{"compound": "Sn2CuBa", "space_group": "Cmcm", "method": "r2SCAN+rVV10", "shear modulus [GPa]": 32, "Young modulus [GPa]": 80}